Computed values

At the LDA level, MgCd₂Zn₂O₅ (Cm, #8) shows an average volume per atom of 13.1 Å3/atom. At the rVV10 level, SbS (P3̄m1, #164) (-0.5% biaxial strain in the (0001) plane) shows an average volume per atom of 26.4 Å3/atom.